DFT results

With r²SCAN+SOC, we obtain for Ni2InBi intermetallic (space group P-6m2) an average DOS within approximately ±0.4 eV of the Fermi level of 0.595 states/eV per atom.

Calculations on Nb at the Ta position (next to 5 Ta and 3 W) in Ta4W3 intermetallic (space group R-3m) (1/16 substitution) with optB86b-vdW yield an average DOS within approximately ±0.4 eV of the Fermi level of 0.842 states/eV per atom.

With r²SCAN, we obtain for a neutral vacancy on the S sublattice (next to 1 Nb and 2 W) in NbW3S6Se2 (space group Imm2) (24-atom supercell) an average DOS within approximately ±0.4 eV of the Fermi level of 0.254 states/eV per atom.

With DFT-LDA, we obtain for fluorite-type PtSn2 an average DOS within approximately ±0.4 eV of the Fermi level of 0.359 states/eV per atom.

With HSE06+D3(BJ), we obtain for Mo3VS3Se5 (space group P3m1) an average DOS within approximately ±0.4 eV of the Fermi level of 0.104 states/eV per atom, a spin polarization near the Fermi level of 20.91 % and a maximum spin magnetic moment on a single atom of 1.181 μB.

Calculations on ScZr2Rh4Zn intermetallic (space group R-3m) with N12 yield an average DOS within approximately ±0.4 eV of the Fermi level of 0.595 states/eV per atom.

Calculations on RuIr intermetallic (space group P-6m2) with HSE12s yield an average DOS within approximately ±0.4 eV of the Fermi level of 0.706 states/eV per atom.

With GGA-PBEsol, we obtain for Fe8Al2Si (space group C2/m) an average DOS within approximately ±0.4 eV of the Fermi level of 0.998 states/eV per atom, a spin polarization near the Fermi level of 33.13 % and a maximum spin magnetic moment on a single atom of 2.053 μB.

Calculations on zirconium lead antimonide (Zr5Pb3Sb) (space group P63/mcm) with HSE yield an average DOS within approximately ±0.4 eV of the Fermi level of 0.377 states/eV per atom.

Calculations on a neutral vacancy on the Sr sublattice (16-fold site) in strontium palladium phosphide (Sr2Pd5P2) (space group P4/mmm) (36-atom supercell) with r²SCAN+D3(BJ)-ATM yield an average DOS within approximately ±0.4 eV of the Fermi level of 0.399 states/eV per atom.

Calculations on Cl at the Br position in Ca3Cu2O4Br2 (space group I4/mmm) (doped with 25% chlorine) with HSE06+D3(BJ) yield an average DOS within approximately ±0.4 eV of the Fermi level of 0.116 states/eV per atom.

With HSE, we obtain for Co4FePtNi12 intermetallic (space group P-1) an average DOS within approximately ±0.4 eV of the Fermi level of 0.264 states/eV per atom, a spin polarization near the Fermi level of -20.76 % and a maximum spin magnetic moment on a single atom of 3.341 μB.

With GGA-PBEsol, we obtain for a neutral In-on-Zr antisite (site 2 of 5) in Zr12In3Ga intermetallic (space group P4/mmm) (32-atom supercell) an average DOS within approximately ±0.4 eV of the Fermi level of 0.905 states/eV per atom.

With PBEsol+D3(BJ), we obtain for barium silver zinc antimonide (Ba2AgZn3Sb4) (space group C222) an average DOS within approximately ±0.4 eV of the Fermi level of 0.251 states/eV per atom.

Calculations on a neutral vacancy on the Ca sublattice in CaIr2SiGe (space group I4mm) (25-atom supercell) with MS1 yield an average DOS within approximately ±0.4 eV of the Fermi level of 0.340 states/eV per atom.

With r²SCAN+SOC, we obtain for strontium palladium telluride (SrPdTe) (space group P-6m2) an average DOS within approximately ±0.4 eV of the Fermi level of 0.117 states/eV per atom.

Calculations on gadolinium silver germanide (GdAgGe) (space group P-62m) with HSE yield an average DOS within approximately ±0.4 eV of the Fermi level of 0.127 states/eV per atom, a spin polarization near the Fermi level of 6.58 % and a maximum spin magnetic moment on a single atom of 7.089 μB.

Calculations on ZrTiV2Mo4N8 (space group C2/m) with r²SCAN yield an average DOS within approximately ±0.4 eV of the Fermi level of 0.432 states/eV per atom and an excess enthalpy over a mechanical mixture of P2/m ZrVMo2N4 and P2/m TiVMo2N4 of 6.270 meV atom⁻¹.

Calculations on Bi at the vanadium position in Cr3Si-type V3Pt (1/24 substitution) with TM yield an average DOS within approximately ±0.4 eV of the Fermi level of 1.139 states/eV per atom.

Calculations on a neutral vacancy on the Ag sublattice (site 1 of 2) in silver bismuth selenide (Ag3BiSe4) (space group Pmn21) (32-atom supercell) with r²SCAN (remark: doubtful: the cells may differ in a second way, such as a distortion that only some of them made, so their differences needn't come from the stated change) yield an average DOS within approximately ±0.4 eV of the Fermi level of 0.588 states/eV per atom.

Calculations on Sb at the Te position (site 1 of 2) in scandium indium telluride (ScInTe2) (space group R3m) (1/14 substitution) with r²SCAN yield an average DOS within approximately ±0.4 eV of the Fermi level of 0.128 states/eV per atom.

Calculations on Mn at the In position (site 2 of 2) in indium monoantimonide-IV (space group Cmcm) (1/12 substitution) with GGA-PBEsol yield an average DOS within approximately ±0.4 eV of the Fermi level of 0.400 states/eV per atom, a spin polarization near the Fermi level of -1.59 %, a total spin magnetic moment of the cell of 4.108 μB and a maximum spin magnetic moment on a single atom of 4.010 μB.

With GGA-PBEsol, we obtain for Se substituting for Mo in cubic perovskite BaMoO3 (space group Pm-3m) (12.5% Se) an average DOS within approximately ±0.4 eV of the Fermi level of 0.349 states/eV per atom.

With rVV10, we obtain for Ta2W2S7Te (space group P3m1) an average DOS within approximately ±0.4 eV of the Fermi level of 0.377 states/eV per atom.